Computed values

tetragonal Rb2TiBr4Cl2 (I4/mmm) / r2SCAN meta-GGA / calculated band gap: 1.72 eV
CoPt2 (I41/amd), (110) surface, 8.0 Å film / r2SCAN meta-GGA / calculated band gap: 0.00 eV
orthorhombic NbCo3 (001) (Pmmn), d_slab = 9.0 Å / GGA-PBEsol / calculated band gap: 0.00 eV
monoclinic Hf2VSnS8 (P2/m) / HSE06+D3(BJ) / calculated band gap: 0.72 eV
tetragonal Ru5Ir4 (100) (I4/mmm), d_slab = 4.0 Å / HSE06 hybrid DFT / calculated band gap: 0.00 eV
triclinic PdAg2GaF6 (110) (P-1), d_slab = 9.7 Å / HSE12s / calculated band gap: 0.00 eV
trigonal CoAgAl2 (P-3m1) / r²SCAN-L / calculated band gap: 0.00 eV
CaLaNi4Ge2 (P-6m2), (11-20) surface, 6.1 Å film / HSE06 hybrid DFT / calculated band gap: 0.00 eV